crystal & symmetry & theory & result \\
\hline
orthorhombic Cl3 Cu1 F1 Tl2 & Cmmm, no. 65 & r2SCAN & in-plane electron mass 6.5 m_0; electron density-of-states effective mass 13 m_0; effective density of states for electrons at T = 300 K 1.2e+21 per cm³; energy offset of the next same-spin conduction band 1.94 eV; hole effective mass 1.4 m_0; hole eff. mass (in-plane) 1.1 m_0 \\
triclinic Cl2 S2 Y1 & P-1, no. 2 & r2SCAN+rVV10 & in-plane electron mass 8.9 m_0; electron density-of-states effective mass 11 m_0; effective density of states for electrons at T = 300 K 9.7e+20 per cm³; energy distance from the lowest conduction band to the next 1.76 eV; hole effective mass 10 m_0; hole eff. mass (in-plane) 10 m_0 \\
monoclinic Br1 Li1 O2 Te1 & P2_1/m, no. 11 & r2SCAN+rVV10 & in-plane electron mass 0.75 m_0; electron density-of-states effective mass 4.8 m_0; effective density of states for electrons at T = 300 K 2.6e+20 per cm³; energy distance from the lowest conduction band to the next 0.85 eV; hole effective mass 1.2 m_0; hole eff. mass (in-plane) 0.94 m_0 \\
tvalchrelidzeite (Hg3SbAsS3) & - & r2SCAN+rVV10 & in-plane electron mass 0.71 m_0; electron density-of-states effective mass 0.97 m_0; effective density of states for electrons at T = 300 K 2.4e+19 per cm³; energy distance from the lowest conduction band to the next 0.00 eV; hole effective mass 0.70 m_0; hole eff. mass (in-plane) 0.50 m_0 \\
monoclinic C13H14CdCl2N2 & P2/c, no. 13 & r2SCAN+rVV10 & in-plane electron mass 1.2 m_0; electron density-of-states effective mass 2.3 m_0; effective density of states for electrons at T = 300 K 8.7e+19 per cm³; energy distance from the lowest conduction band to the next 0.00 eV; hole effective mass 1.8 m_0; hole eff. mass (in-plane) 1.2 m_0 \\
monoclinic Br8 Pa2 Se1 & C2/m, no. 12 & r2SCAN+rVV10 & in-plane electron mass 8.0 m_0; electron density-of-states effective mass 16 m_0; effective density of states for electrons at T = 300 K 1.6e+21 per cm³; energy distance from the lowest conduction band to the next 0.00 eV; hole effective mass 1.1 m_0; hole eff. mass (in-plane) 0.77 m_0 \\
orthorhombic ordered Hf0.5Ti0.5NBr & Pmm2, no. 25 & r2SCAN+rVV10 & in-plane electron mass 0.36 m_0; electron density-of-states effective mass 1.5 m_0; effective density of states for electrons at T = 300 K 4.4e+19 per cm³; energy distance from the lowest conduction band to the next 1.02 eV; hole effective mass 0.52 m_0; hole eff. mass (in-plane) 0.35 m_0 \\
monoclinic Br4 I3 S1 V3 & Cm, no. 8 & r2SCAN+U+rVV10 & in-plane electron mass 5.6 m_0; electron density-of-states effective mass 5.2 m_0; effective density of states for electrons at T = 300 K 3e+20 per cm³; energy offset of the next same-spin conduction band 0.07 eV; ΔE from CBM to opposite-spin CBM 1.32 eV; hole effective mass 2.3 m_0 \\
monoclinic C3 Cs1 N3 Se3 & C2/c, no. 15 & r2SCAN+rVV10 & in-plane electron mass 0.45 m_0; electron density-of-states effective mass 7.9 m_0; effective density of states for electrons at T = 300 K 5.6e+20 per cm³; energy distance from the lowest conduction band to the next 0.00 eV; hole effective mass 2.8 m_0; hole eff. mass (in-plane) 1.9 m_0 \\
triclinic (NH4)2Zn5(HPO3)6·4H2O & P-1, no. 2 & r2SCAN+rVV10 & in-plane electron mass 0.91 m_0; electron density-of-states effective mass 2.6 m_0; effective density of states for electrons at T = 300 K 1.1e+20 per cm³; energy distance from the lowest conduction band to the next 0.58 eV; hole effective mass 16 m_0; hole eff. mass (in-plane) 12 m_0 \\
monoclinic C4H14MgN2O10P2 & P2_1, no. 4 & r2SCAN+rVV10 & in-plane electron mass 21 m_0; electron density-of-states effective mass 13 m_0; effective density of states for electrons at T = 300 K 1.1e+21 per cm³; energy distance from the lowest conduction band to the next 0.00 eV; hole effective mass 29 m_0; hole eff. mass (in-plane) 30 m_0 \\
monoclinic Br2 Ca1 O2 Pb2 & C2/m, no. 12 & r2SCAN+rVV10 & in-plane electron mass 0.38 m_0; electron density-of-states effective mass 0.76 m_0; effective density of states for electrons at T = 300 K 1.7e+19 per cm³; energy distance from the lowest conduction band to the next 0.37 eV; hole effective mass 3.0 m_0; hole eff. mass (in-plane) 4.7 m_0 \\
triclinic Cl4 Li1 V1 & P-1, no. 2 & r2SCAN+U+rVV10 & in-plane electron mass 13 m_0; electron density-of-states effective mass 17 m_0; effective density of states for electrons at T = 300 K 1.8e+21 per cm³; energy offset of the next same-spin conduction band 1.17 eV; hole effective mass 4.3 m_0; hole eff. mass (in-plane) 3.7 m_0 \\
monoclinic Cl1 H1 I1 K1 & Pm, no. 6 & r2SCAN+rVV10 & in-plane electron mass 0.48 m_0; electron density-of-states effective mass 0.44 m_0; effective density of states for electrons at T = 300 K 7.2e+18 per cm³; energy distance from the lowest conduction band to the next 1.06 eV; hole effective mass 1.6 m_0; hole eff. mass (in-plane) 1.1 m_0 \\
orthorhombic Br2 O2 Sc1 V1 & Pmm2, no. 25 & r2SCAN+U+rVV10 & in-plane electron mass 2.5 m_0; electron density-of-states effective mass 5.0 m_0; effective density of states for electrons at T = 300 K 2.8e+20 per cm³; energy offset of the next same-spin conduction band 0.91 eV; hole effective mass 3.2 m_0; hole eff. mass (in-plane) 2.1 m_0 \\
ZrGeTe3Se & Cmc21 & r2SCAN+rVV10 & in-plane electron mass 0.43 m_0; electron density-of-states effective mass 0.82 m_0; effective density of states for electrons at T = 300 K 1.9e+19 per cm³; energy distance from the lowest conduction band to the next 0.00 eV; hole effective mass 0.59 m_0; hole eff. mass (in-plane) 0.48 m_0 \\